Calculated properties

1. Si vacancy with 3 extra H atoms near the SiO2/Si(001) interface in model 2, located in Si, interface 1 at a distance of 2.7 Å: HSE06 (remark: one site in one model; includes a wider rearrangement of the stack; not checked against measurements) EB (positive = exothermic binding) from 3 atomic H, same charge +1 on both sides of the reaction 8.92 eV, EB (positive = exothermic binding) from 3 atomic H, same charge 0 on both sides of the reaction 8.70 eV, EB (positive = exothermic binding) from 3 atomic H, same charge -1 on both sides of the reaction 8.19 eV, Eb relative to 3 isolated H atoms (Eb > 0 if bound), EF at the valence band maximum of Si 8.92 eV, Eb(3 H), free-atom reference, positive if bound, EF = E_VBM + Eg/2 of Si 8.70 eV, energy released on binding 3 free H atoms, EF = E_CBM of Si 8.21 eV
2. Ga vacancy with added 3 H near the interface of Al2O3 on GaN(0001), 0.8 Å from the Al2O3/Ga-face GaN(0001) interface (interface 1), on the GaN side: r2SCAN (remark: one site in one model; a broken-symmetry spin state; not checked against measurements) EB (positive = exothermic binding) from 3 atomic H, same charge 0 on both sides of the reaction 14.08 eV